Simulation summary

baddeleyite-type hafnium oxide, complex formed by S at the O position and W at the Hf position ($\mathrm{S_{O}}$–$\mathrm{W_{Hf}}$) by PBE0 (remark: a level of S_O–W_Hf may be missing) => (2+/4+) level relative to the valence band maximum 1.87 eV, (+/2+) level relative to the valence band maximum 3.14 eV, (0/+) level relative to the valence band maximum 3.62 eV, (-/0) level relative to the valence band maximum 4.88 eV
Y$_2$Ge$_5$ [#59], Ge–Y exchange defect, charge: 0 by r2SCAN => defect formation energy E$_{form}$ of a closely spaced antisite pair 2.28 eV
nowackiite (Cu$_6$Zn$_3$As$_4$S$_{12}$), (11$\bar{2}$0) facet, terminated by CuS over ZnS, from the bulk band edges by HSE06 => electron affinity 3.61 eV
orthorhombic MgGeN2 [Pna21], N vacancy, site 4a at 0.1 0.14 0.41 by DD-RSH-CAM => (-/0) level relative to the valence band maximum 4.02 eV, (-/0) level's depth below the conduction band minimum 0.84 eV